{"formula": "ZrNb₂N₃", "sg": "#187", "case": "neutral Nb-on-Zr antisite, 48-atom simulation cell", "xc": "HSE12s", "DOS within ~0.4 eV of EF [states/eV per atom]": 0.248}
{"formula": "NiBi2O6", "sg": "Pnnm", "case": "neutral Ni vacancy, 36-atom cell", "xc": "DFT-LDA", "DOS within ~0.4 eV of EF [states/eV per atom]": 0.269}
{"formula": "Hf₄Co₇Ge₆", "sg": "#229", "xc": "rMGGAC", "DOS within ~0.4 eV of EF [states/eV per atom]": 0.515}
{"formula": "Ti₂VB₂", "sg": "#127", "case": "neutral Ti-on-vanadium antisite, 30-atom simulation cell", "xc": "DFT-LDA", "DOS within ~0.4 eV of EF [states/eV per atom]": 0.907}